Calculated properties

With HSE06, we obtain for low-pressure magnesium boron nitride (+1% biaxial strain in the (11-20) plane) an ε_⊥ (normal to the (11-20) plane) of -0.839 %.

Calculations on SnIn2S2Te2 (R3m, rhombohedral) with rVV10 (remark: without LO-TO splitting) yield a top zone-centre optical mode of 195 cm-1.

Calculations on Pd2B (Pnnm, orthorhombic) (+1% uniaxial strain along [001]) with r2SCAN yield a near-Fermi-level density of states (DOS, window half-width ≈ 0.2 eV) of 0.262 states/eV per atom, a strain energy of 0.655 meV atom⁻¹ and an axial stress under uniaxial loading (tensile positive) of 1.641 GPa.

Calculations on ordered AlP0.75As0.25 (Amm2, orthorhombic) with PET-OMat-S (machine-learned potential) yield a minimum optical phonon frequency ω_min at the Γ point (imaginary modes negative) of 82.93 cm-1, an average lattice thermal conductivity at 300 K of 48.59 W m-1 K-1 and a mean phonon thermal conductivity κ_ph at 300 K, excluding phonon-isotope scattering of 48.59 W m-1 K-1.

With PBEsol, we obtain for InGa2BN4 (Pm, monoclinic) (remark: without LO-TO splitting) a top zone-centre optical mode of 914 cm-1.

With PBEsol, we obtain for SrMg2CuGa (I4mm) (on the lattice of SrMg2AuGa) a phonon resistivity ρ_ph perpendicular to c at T = 300 K of 16.98 μΩ·cm, a 300 K lattice-scattering resistivity along c of 13.46 μΩ·cm, an electron-phonon coupling strength λ of 0.435 and an electronic MFP λ_e (T = 300 K) of 7.206 nm.

Calculations on beta-selenium dioxide with r²SCAN+rVV10 yield a ΔH_f of -0.78 eV per atom. As measured, SeO2 (P42/mbc) has a formation enthalpy of -236.1 kJ/mol (298 K).

Calculations on NbTa4Mo (P3m1, trigonal) with PET-OMat-S (machine-learned potential) yield an elastic stiffness coefficient c44 of 40.85 GPa, a ν_H of 0.421, a polycrystalline longitudinal sound velocity of 4.063 km s⁻¹, an aggregate shear-wave velocity V_S of 1.500 km s⁻¹ and an elastic-constant Debye temperature T_D of 194.3 K.

Calculations on Cu2ZrP2 (P-3m1) (+4.5% uniaxial strain along [0001]) with PET-OMat-S (machine-learned potential) yield a strain energy of 13.58 meV atom⁻¹ and an axial stress under uniaxial loading (tensile positive) of 6.303 GPa.

With r2SCAN, we obtain for InB4P5 (Imm2, orthorhombic) a ΔH_f of -0.21 eV per atom.

With rVV10, we obtain for Cu5SbTe2 (I4/mmm, tetragonal) a bulk modulus of 45 GPa.

With r²SCAN+D3(BJ), we obtain for La2TeSeS (P2/m, monoclinic) (remark: doubtful) a direction-averaged hole mass m_h (harmonic mean) of 1.054 mₑ.